DFT results

- CrS2 (space group Fd-3m), started as Fd-3m: LDA density of states within about 0.4 eV of the Fermi energy 0.681 states/eV per atom, degree of spin polarisation around E_F 74.05 %, max. atomic spin moment m_s 2.376 μ_B, energy relative to the 1T phase 36.44 meV per atom